Calculated properties

Within HSE06 on r²SCAN geometries, an O atom (bonded to 1 In and 2 Ga; 1.65 Å from the defect) at an O vacancy holding two H (charge +2; as one H on metal and a hydroxyl; the missing O was bonded to 3 In and 1 Ga; nearest metals Ga at 1.7 Å, In at 2.3 Å, In at 2.6 Å, In at 2.9 Å and In at 3.3 Å) in amorphous In-Ga-Zn oxide (In:Ga:Zn = 3:1:1) (remark: such values missed their lab check; a learned potential made the glass) is found to have a ¹⁷O quadrupole coupling constant (C_Q) of 3.89 MHz.

the isolated neutral Sn–Te diatomic system (lowest electronic state found, classical scattering by the repulsive part of the potential, by centre-of-mass energy) was studied in scalar-relativistic LDA (remark: not checked against measurements), where its elastic momentum-transfer cross section Q_m at 100 eV equals 5.56 Å², its elastic momentum-transfer cross section Q_m at 300 eV equals 3.64 Å², its elastic momentum-transfer cross section Q_m at 1000 eV equals 2.08 Å² and its elastic momentum-transfer cross section Q_m at 3000 eV equals 1.12 Å².

Within HSEsol, the Ca(Ga) defect in β-gallium sesquioxide (C2/m) (in its lowest form at each charge) (remark: not checked against measurements) is found to have a (0/1−) thermodynamic transition level above the valence band edge of 0.70 eV, a pressure coefficient of the energy separation from the VBM up to the (0/-1) level of 9 meV/GPa and a pressure coefficient of E_C − ε(0/-1) of 35 meV/GPa.

the Al adatom on Al/Au-terminated fluorite AuAl2(110) (ideal cut) was studied in PBEsol + transition-state theory with r²SCAN vibrations (remark: the same calculation in r2SCAN missed its lab check on pure metals' adatoms; this ideal face wouldn't be stable in equilibrium), where its log10 D of the defect itself, not weighted by its concentration, in cm²/s at 300 °C along [-110] equals -6.2.

Within PBE0-D3(BJ)//ωB97X-D3(BJ), the gas-phase dissociative ionization e⁻ + PH2(tBu) → PH2 + tBu⁺ + 2 e⁻ (remark: not checked against measurements) is found to have a thermochemical onset at 0 K of 9.35 eV.

Within HSE06-D3(BJ)//r²SCAN+rVV10, the reaction N-H* + SiCl4 → N-SiCl3* + HCl (first ligand exchange) on α-cristobalite SiO2(101) surface with 4.9 NH2/nm² (1.63 nm² cell) (remark: the surface is metastable, as it has a lower form) is found to have a theoretical gap between the highest occupied and lowest unoccupied levels of the unreacted thin slab (surface states included) of 6.01 eV, a vacuum-aligned highest occupied eigenvalue of the initial slab of -6.71 eV, a lowest unoccupied eigenvalue of the slab prior to the step (E_vac = 0) of -0.71 eV, a theoretical energy gap of the reacted thin slab including surface states once any gaseous product has left of 6.00 eV, a top of the slab's occupied states referenced to vacuum after the step once any gaseous product has left of -7.07 eV and a slab LUMO energy relative to vacuum after the reaction step (any gaseous product removed) of -1.07 eV.

Within scalar-relativistic r²SCAN, the isolated neutral Fe–Tc diatomic system (lowest electronic state found, spin-unrestricted) is found to have a ⟨S²⟩ at 1.2 Å of 3.76, a ⟨S²⟩ at 1.3 Å of 3.77, a ⟨S²⟩ at 1.4 Å of 0.78, a ⟨S²⟩ at 1.5 Å of 0.76, a ⟨S²⟩ at 1.6 Å of 3.78 and a ⟨S²⟩ at 1.8 Å of 4.80.

The La(Hf) defect in monoclinic hafnium(IV) oxide (P2_1/c) (charge +1, spin 1, about C1 symmetry, nucleus: Hf with 7 O at 2.02 to 2.29 Å, 3.92 Å from the atom with the most spin) was studied in DD-PBE0 on HSE06 geometries (remark: a lower, rearranged state exists), where its Voronoi spin population of the atom equals 0.005 electrons.

SiF3* → SiF2* + F* on Ru(0001) was studied in r²SCAN+rVV10//rev-vdW-DF2 (remark: not checked against measurements), where its reaction energy for separately adsorbed reactants and products equals 0.77 eV.

the gas-phase reaction CoCp(CO) + SiH3NHSiH3 → CoH(N(SiH3)2)Cp(CO) (second reactant: a molecular model of an imide bridge; surface modeled: silicon nitride) was studied in transition-state theory with Eckart tunneling on r²SCAN-D4//ωB97X-D3(BJ) (remark: not checked against measurements; needs a change of spin, so may be far slower), where its log10 of the singlet-channel high-pressure limiting rate coefficient in cm³ molecule⁻¹ s⁻¹ at 100 °C equals -20.5, its log10 of the singlet-channel high-pressure limiting rate coefficient in cm³ molecule⁻¹ s⁻¹ at 200 °C equals -19.7, its log10 of the singlet-channel high-pressure limiting rate coefficient in cm³ molecule⁻¹ s⁻¹ at 300 °C equals -19.1 and its log10 of the singlet-channel high-pressure limiting rate coefficient in cm³ molecule⁻¹ s⁻¹ at 400 °C equals -18.7.

the protonolysis reaction ZrF4(g) + CH3OH(g) → Zr(CH3O)F3(g) + HF(g) was studied in ωB97X-D3(BJ), where its new Zr–O bond length in the first product equals 1.89 angstrom, its first-product Mayer bond order for the newly created Zr–O bond equals 0.96, its Hirshfeld atomic charge of zirconium in product 1 equals 0.99 e, its r(H–F) for the bond formed in the second product equals 0.93 angstrom and its Mayer bond order of the new H-F bond in the second product equals 0.97.

An O atom (bonded to 2 In and 1 Zn; 3.99 Å from the defect) at an O vacancy holding one H (charge -1; as H on metal; the missing O was bonded to 2 In and 2 Zn; nearest metals Zn at 1.9 Å, Zn at 2.0 Å, In at 2.2 Å, In at 2.4 Å and Zn at 3.3 Å) in amorphous indium-zinc oxide (1:2 In:Zn) was studied in r²SCAN (remark: not checked against measurements; a learned potential made the glass; it may ionize in a larger cell; metals trap two of the electrons, and in HSE06 such forms are almost never as stable as charge +1; without the cell's charged background, about 0.2 eV higher per unit of positive charge; with the core hole its sign may differ), where its initial-state chemical shift of the O 1s binding energy from its mean in the defect-free film equals -0.06 eV and its initial-state O 1s core-level shift (CLS) from the same atom's binding energy in the pristine structure equals 0.13 eV.